At the r²SCAN+rVV10 level, cubic Si(111)/hexagonal InGaO₃(0001) shows a shortest distance across the interface of 1.70 Å.
When the interface of ZnSe with CuGaSe2 (chalcopyrite) is measured, the valence band offset is 0.6 eV (in size, XPS). According to HSE06, the tetragonal CuGaSe₂(110)/cubic ZnSe(110) heterojunction has a valence band step from ZnSe to CuGaSe₂ of 0.78 eV.
At the r²SCAN+rVV10 level, half-Heusler TmNiSb(110)/tetragonal La₂O₂Te(103) shows a work of separation of 1.01 J/m2, a shortest distance across the interface of 2.16 Å and an interface dipole of 0.75 eV.
At the r²SCAN+rVV10 level, orthorhombic SrNbO₃(100)/orthorhombic P(010) (remark: this method failed a lab check: work of separation) shows a work of separation of 1.16 J/m2.
At the r²SCAN+rVV10 level, R-3m Sr3P2O8(0001) on R-3c Al2O3(0001) shows a work of separation of 1.88 J/m2, a shortest distance across the interface of 1.83 Å and an interface dipole of -1.82 eV.
According to r²SCAN+rVV10, B2 TiTc(100)/defect chalcopyrite ZnIn₂Te₄(100) (remark: this method failed a lab check: work of separation) has a work of separation of 2.46 J/m2.
At the r2SCAN level, diamond(100) covered by VPt shows an interface energy E_int of 3.87 J/m2.
At the r²SCAN+rVV10 level, La(111) on YF3(001) (β-YF3 structure) (remark: this method failed a lab check: a work of adhesion's change between two substrates) shows a work of separation of 0.99 J/m2, a metal–substrate work of adhesion Wa (not exceeding 2σ_metal) of 0.99 J/m2 and a wetting angle θ of 81 °.